trigonal Cd$_{6}$S$_{3}$SeTe$_{2}$ in P3m1, In substituting for Cd ($\mathrm{In_{Cd}}$) (site 6 of 6), 1 in every 18 substituted by revPBE (remark: doubtful) -> net spin moment of the cell 0.438 μB, largest spin moment on one atom 0.081 μB
tetragonal Zn$_{2}$SSe in I$\bar{4}$2m, P substituting for S ($\mathrm{P_{S}}$) (site 2 of 2), 12.5% P substitution by DFT-LDA (remark: doubtful) -> net spin moment of the cell 0.320 μB, largest spin moment on one atom 0.131 μB
trigonal InAlN$_{2}$ in P3m1, C substituting for N ($\mathrm{C_{N}}$) (next to 4 Al), 25% C substitution by r2SCAN+rVV10 (remark: doubtful: the moment doesn't fit the electron count, so bands are partly filled on this k-mesh) -> net spin moment of the cell 0.792 μB, largest spin moment on one atom 0.361 μB
rhombohedral Li$_{2}$TaNbO$_{6}$ in R3, neutral Li vacancy ($\mathrm{V_{Li}}$) (site 2 of 2), 40-atom host supercell by DFT (PBEsol) -> net spin moment of the cell 0.999 μB, largest spin moment on one atom 0.110 μB
In2Ga2Se3Te in P3m1, Hg substituting for In (site 1 of 2), 1 in 8 by PBE+D3(BJ) (remark: doubtful: the moment doesn't fit the electron count, so bands are partly filled on this k-mesh) -> net spin moment of the cell 0.543 μB, largest spin moment on one atom 0.020 μB
Al2SiO5 in Pnnm, Ge substituting for Al (6-fold site), 1 in 8 by SCAN (remark: doubtful: the moment doesn't fit the electron count, so bands are partly filled on this k-mesh) -> net spin moment of the cell 0.500 μB, largest spin moment on one atom 0.210 μB
hexagonal Sr$_{2}$TlAsI$_{2}$ in P$\bar{6}$m2, neutral As-on-Tl antisite defect ($\mathrm{As_{Tl}}$), 24-atom supercell, +0.75% in-plane biaxial strain, (0001)-oriented in the ordered crystal's frame by DFT (PBEsol) (remark: doubtful: the moment doesn't fit the electron count, so bands are partly filled on this k-mesh) -> net spin moment of the cell 2.221 μB, largest spin moment on one atom 1.112 μB
defect chalcopyrite ZnGa2Te4 in I-4, neutral Ga vacancy (site 2 of 2), 35-atom cell by DFT (r2SCAN) -> net spin moment of the cell 1 μB, largest spin moment on one atom 0.263 μB